Simulation summary

## SnHPO3 (Cc)
DFT-r2SCAN results
refractive indices for light polarised (at θ = 32° from z and φ = 0° from x): 1.831
refractive indices for light polarised (along b): 1.882
refractive indices for light polarised (at θ = 58° from z and φ = 180° from x): 1.892